Simulation summary

the second transition state in the aqueous cleavage of the Si-O bond of Si(CH₃)(OH)₂-OSiH₃ (a low-k organosilicate cluster model) by H₃PO₄ (4 further explicit waters, etchant at 1 mol/L, associative path; at this point: Si-O breaks and H transfer) was studied in B3LYP-D4/C-PCM, where its distance between the central Si and the leaving O equals 1.952 Å and its magnitude of the imaginary frequency ν‡ equals 735 cm^-1. Within r2SCAN+rVV10, a free-standing (101) film of 8 cation layers cut from polar orthorhombic (Pca21) Hf0.5Zr0.5O2 (polar axis c, Hf and Zr in alternate planes, with 3 NH3 taken up on each face per 37 Å² cell) (remark: the same calculation in HSE06 missed its lab check; it may have no barrier to the lower form; some molecules are loosely bound and turn easily; sensitive to the arrangement of H; only metastable; the k-mesh can miss a band edge) is found to have a bulk-referenced ionization potential of the positively polarized surface of 4.38 eV and a depth of the bulk valence band maximum below the vacuum level of the negative polar face of 5.47 eV. In-site Li in bixbyite indium oxide (C2-symmetric In site, charge +1, 1 unpaired electron, no free-carrier scattering, 1e20 defects/cm³) was studied in r2SCAN + T-matrix and Boltzmann transport (remark: this method missed its lab check on dopants that give free carriers; the defect's scattering is probably a little low; leaves out scattering by the defect's spin or reorientation; rough, as an atom is too loosely held to be harmonic), where its lattice thermal conductivity κ_L at 300 K for a boundary mean free path of 20 nm equals 3.12 W/(m·K), its lattice thermal conductivity κ_L at 300 K for a boundary mean free path of 100 nm equals 4.71 W/(m·K) and its lattice thermal conductivity κ_L at 300 K for a boundary mean free path of 1000 nm equals 7.51 W/(m·K). Within HSE06+D3(BJ)//r2SCAN+rVV10, a single Fe adatom on Si(111), with one Cl on each top Si atom (remark: the same calculation in r2SCAN+rVV10 missed its lab check on metal adatoms; the adatom is metastable, as it's lower once it enters or rearranges the surface) is found to have an atomic adsorption energy with respect to the isolated atom (negative means binding) of -1.766 eV. Within LAK with a full core hole on r2SCAN geometries, an O atom (neighbours Zn at 1.94 Å (which has 4 O), Zn at 1.95 Å (4 O), Zn at 2.06 Å (4 O), In at 2.07 Å (5 O)) in a-InZnO (In:Zn = 1:2) (defect-free, quenched sample 6, 1 eV broadening, energy scale calibrated to ZnO's measured peak) (remark: such values missed their lab check; a learned potential made the glass) is found to have an O K-edge absorption threshold (taken at a cross-section of 0.25 Mb) of 532.00 eV, an intensity-weighted mean energy of the O K-edge absorption (528–548 eV) of 538.61 eV, an O K-edge NEXAFS peak position (1st of 3) of 534.3 eV, an O K-edge absorption peak energy (2nd of 3 peaks) of 537.6 eV and an energy position of peak 3 of 3 in the O K-edge absorption spectrum of 543.9 eV. Within TASK on r2SCAN geometries, BAs (F-43m) with Ge replacing 1.56% of the As atoms (5.7×10²⁰ cm⁻³) (periodic array of neutral dopants, at the undoped r2SCAN lattice, no spin-orbit coupling) (remark: the same calculation in HSE06 missed its lab check) is found to have a m*_opt (holes) of 0.298 m₀ and an unscreened plasma energy ħω_p of 1.62 eV. Within RPBE//rev-vdW-DF2, the elementary step SiH₃CH₃* → CH₃* + SiH₃* over Co/Si-terminated CoSi(100) at an iPr-dad precoverage of 0.6 per nm² (1.56 nm² cell, iPr-dad: 1,4-diisopropyl-1,4-diazabutadiene) (remark: an adsorbed state may be short-lived; it may split as it lands; the barrier may be too high, as the path starts above the reactants' lowest state) is found to have an activation energy (E_a) relative to the adsorbed reactant state of 1.28 eV. the surface step AlH(CH₃)₂* → AlH(CH₃)* + CH₃* on Al-terminated θ-CuAl₂(001) with a preadsorbed dmap coverage of 2.2 nm⁻² (1.83 nm² cell, dmap: 1-dimethylamino-2-propoxide) was studied in harmonic transition-state theory on RPBE//rev-vdW-DF2 (remark: the layer rearranges into a higher form than its reference, and a lower one may exist; the surface itself rearranges), where its 200 °C forward rate constant, log10(k/s⁻¹) equals -1.6, its 300 °C forward rate constant, log10(k/s⁻¹) equals 1.0 and its 400 °C forward rate constant, log10(k/s⁻¹) equals 2.8. Within rev-vdW-DF2, an ordered monolayer of the thiol C8H18S (R-SH → RS* + H*, R = octyl, H* on a surface anion) on pristine α-Al₂O₃(1-102) (4.11 molecules per nm², 1 per cell) is found to have a number of gauche torsions along the tails, N_g of 0 per cell, a mean molecule–substrate bond count of 1 per molecule and a bond distance between the adsorbate S and the surface Al of 2.31 Å. Within DFT (PBEsol), the band of the antisymmetric Zn-O stretch of O bonded to Hf and two Zn (one mode per cell) at the reacting site before the step O-H* + O-HfCl3* → (O)2HfCl2* + HCl (earlier: HfCl4 binds at O-H and loses Cl as HCl) on amorphous InGaZnO₄ with 6.9 OH/nm² (1.2 nm² cell) (remark: not checked against measurements; one small patch, and a learned potential made the glass; less sure, as it couples to atoms that were held) is found to have an IR intensity per cell with the field normal to the surface of 0.4 km/mol. A Zn atom (with a share of the trapped electrons; neighbours O at 2.03 and 2.06 Å; H at 1.72 Å; nearest metal Zn at 2.42 Å; 1.52 Å from the defect) at an O vacancy with one H 2.4 Å away (charge -1; as H on metal; the missing O was bonded to 1 In, 1 Ga and 2 Zn; the metals nearest to the vacant site are Zn at 1.5 Å, Zn at 1.6 Å, In at 2.0 Å, Ga at 3.0 Å and Ga at 3.6 Å) in a-In–Ga–Zn–O with cation ratio In:Ga:Zn = 1:1:2 was studied in r2SCAN ΔSCF (remark: not checked against measurements; a learned potential made the glass; it may ionize in a larger cell; metals trap two of the electrons, and in HSE06 such forms are almost never as stable as charge +1; includes a lasting rearrangement of the glass; without the cell's charged background, about 0.2 eV higher per unit of positive charge), where its Zn 2p BE shift vs. mean Zn BE of the defect-free film equals 0.01 eV. diffusion of the interstitial O along the coincidence interface of Si-terminated CoSi2(111) with two sheets of graphene (matched at 3:7 surface cells, rotated by 10.9°, graphene strained by 0.1% and 0.1%) was studied in RPBE+D4 (remark: the same calculation in r2SCAN missed its lab check; an idealized interface), where its ΔE_m ([-101]) equals 0.48 eV, its ΔE_m ([1-21]) equals 0.48 eV, its minimum migration barrier over directions, relative to the bulk value equals -0.40 eV and its migration barrier in the easiest direction minus the bulk's, plus the segregation energy equals -2.23 eV. A Si atom (bonded to 1 H at 1.50 Å and 3 Si at 2.36 to 2.43 Å; bonded to the added H; 0.8 Å into the Si from the interface) at an O vacancy with added H (charge +1; 0.1 Å into the Si from the interface) in a stack of Si4O5N2 on Si(001) was studied in r2SCAN ΔSCF on HSE06 geometries (remark: atoms' shifts narrowly missed their lab check; one small model of the interface; the frozen core made Si's shifts 12% too large in test molecules), where its Si 2p core-level shift relative to the mean binding energy inside defect-free Si equals 0.73 eV. A Cl atom (bonded to Ir of the surface) of reacted TaCl5 (split into Cl4Ta (on Ir and O) and Cl (on Ir)) on (2×2) phase of fcc-site O on Ir(111) at 1/4 ML coverage (coverage 0.98 per nm²) was studied in r2SCAN ΔSCF on r2SCAN+rVV10 geometries (remark: not checked against measurements; other products may be lower), where its ΔE_B(Cl 2p3/2) + Φ(adsorbate-free surface), relative to the average over 5 Cl bonded to Ta in gaseous TaCl₅ equals -3.49 eV, its initial-state part of the Cl 2p3/2 shift (relative to Cl bonded to Ta in gaseous TaCl5, a mean over 5 such atoms, after adding the adsorbate-free surface's work function) equals -0.80 eV and its final-state (screening) part of the Cl 2p3/2 shift (relative to Cl bonded to Ta in gaseous TaCl5, a mean over 5 such atoms, after adding the adsorbate-free surface's work function) equals -2.69 eV. Within TASK, interstitial oxygen near the interface between amorphous Al₂O₃ and the underlying amorphous InGaZn₄O₇ (6.4 Å into the amorphous InGaZn4O7 from interface 2, bonded to 3 In at charge 0, bonded to 3 In at charge -2) (remark: one site in one model; a metastable level in HSE06; the glass itself may hold the carrier; includes a wider rearrangement of the stack; not converged with the cell's size; its depth differs with its charge; the same calculation in HSE06 missed its lab check) is found to have an ε(-1/-2) − E_VBM, a-InGaZn₄O₇ of 0.51 eV. The band of the Si-O stretch of O bonded to Hf and Si (mixed with the Hf-O stretch of O bonded to Hf and Si; one mode per cell) at the reacting site after the step Hf-O-H* + AlMe3 → Hf-O-AlMe2* + CH4 (earlier: HfCl4 binds at O-H and loses Cl as HCl, then H2O replaces the grafted group's Cl with OH, releasing HCl (three times)) on α-cristobalite SiO2(101) with 4.9 single silanols per nm² (1.6 nm² cell) was studied in r2SCAN+rVV10 (remark: not checked against measurements; the product may have lower forms), where its IR intensity per cell with the field normal to the surface equals 230 km/mol. An In atom (bonded to 5 O; to 4 O without the defect; 3.42 Å from the defect) at an O vacancy (charge +2; the missing O was bonded to 2 In, 1 Ga and 1 Zn; nearest metals Ga at 2.0 Å, In at 2.1 Å, Zn at 2.2 Å, In at 2.2 Å and In at 3.4 Å) in a-In–Ga–Zn–O with cation ratio In:Ga:Zn = 3:2:1 was studied in DFT (r2SCAN) (remark: not checked against measurements; a learned potential made the glass; without the cell's charged background, about 0.2 eV higher per unit of positive charge; with the core hole its sign may differ), where its initial-state indium 1s core-electron binding energy minus its mean value in the film without defects equals 0.39 eV and its initial-state chemical shift of the In 1s XPS binding energy from the same atom's defect-free value equals 0.15 eV. Within hybrid DFT (HSE06), a vacancy of Sc in cubic Sc2O3 [Ia-3] (on the Sc site with 6 O neighbours at a mean 2.12 Å, net spin 1 μB at charge 0 and 0 μB at charge -1) (remark: one charge is never the lowest (negative U); from an extrapolated curve; such barriers missed their lab check, and real ones can be far lower) is found to have a classical barrier for hole capture at charge state -1 (configuration-coordinate diagram) of 0.07 eV. Within PBEsol on HSE06 geometries, O-site S in β-gallium oxide [C2/m] (charge +3, spin 1/2, on the O site with 3 Ga at a mean 1.91 Å, about C1 symmetry, nucleus: O with 3 Ga at 1.80 to 1.95 Å, 2.96 Å from the atom with the most spin) (remark: this charge is never the stable one) is found to have a ¹⁷O hyperfine coupling (A_xx + A_yy + A_zz)/3 of -5.15 MHz, an anisotropic ¹⁷O hyperfine coupling constant b (A∥ = a + 2b) of -7.65 MHz, a ¹⁷O C_Q of 6.25 MHz and a Voronoi spin population of the atom of 0.047 electrons. The reaction Zn(acnac)* + F* + Hacnac(g) → Zn(acnac)2* + HF(g) (acnac = 4-iminopent-2-en-2-olate) at a top Zn atom (originally bonded to 5 F) on ZnF₂ surface with (110) orientation (1.65 nm² cell) was studied in rev-vdW-DF2//r2SCAN+rVV10 (remark: not checked against measurements; a state may be metastable), where its reaction energy of ligand uptake equals 0.60 eV. aqueous-phase Si–O bond scission by HF + H₃O⁺ in the SiO₂ model cluster Si(OH)₃-OSi(OH)₂F (3 further explicit waters, etchant at 1 mol/L, its parts already together, associative path) was studied in LC-ωPBE-D3(BJ)/SMD//B3LYP-D4 (remark: this method missed its lab check; the change with temperature is unreliable; a lower path may exist), where its decadic logarithm of the Eyring–Polanyi rate per bond in s⁻¹ at 80 °C with the pre-formed etchant complex at 1 mol dm⁻³ equals 1.2. Within DFT (r2SCAN), the carbon interstitial (C_i) in the vicinity of the Al₂O₃–4H-SiC(0001) interface (0.5 Å into the amorphous Al2O3 from interface 2, the C face, (000-1), of 4H-SiC against Al2O3, bonded to 1 C + 3 Si at charge +2, bonded to 2 Al + 1 C + 1 Si at charge -4) (remark: one site in one model; the glass itself may hold the carrier; includes a wider rearrangement of the stack; involves a charge that breaks a bond of the interface's own; not converged with the cell's size; the same calculation in HSE06 missed its lab check) is found to have a (-2/-3) charge transition level above the VBM of 4H-SiC of 2.38 eV. A Ga atom (bonded to 5 O; to 4 O without the defect; 3.76 Å from the defect) at an O vacancy holding two H (charge 0; as two H on metals; the missing O was bonded to 2 Ga and 1 Zn; nearest metals Ga at 1.8 Å, Ga at 2.4 Å, Zn at 2.6 Å, Ga at 3.0 Å and Ga at 3.6 Å) in amorphous In-Ga-Zn oxide (In:Ga:Zn = 1:4:1) was studied in DFT (r2SCAN) (remark: such values missed their lab check; a learned potential made the glass; includes a lasting rearrangement of the glass), where its nuclear quadrupole coupling constant C_Q of ⁷¹Ga equals -8.4 MHz and its electric-field-gradient (EFG) asymmetry η equals 0.39. Within r2SCAN on HSE06 geometries, N on O's site next to a vacancy of Mg in MgO [Fm-3m] (charge 0, spin 1/2, about Cs symmetry, nucleus: Mg with 5 O at 2.01 to 2.09 Å, 2.82 Å from the atom with the most spin) (remark: this charge is never the stable one; the isotropic part lacks core polarization) is found to have an isotropic hyperfine constant a(²⁵Mg) of -0.11 MHz and a ²⁵Mg axial hyperfine parameter b (A∥ = a + 2b) of -0.27 MHz.